F interstitial at the (101) twin boundary of C54-type TiSi2, most stable interstitial site, one solute atom per 0.80 nm², with a the shortest axis and c the longest / r2SCAN (remark: not checked against measurements) / ΔE_seg (bulk interstitial reference in TiSi2, negative = segregation favored): -0.33 eV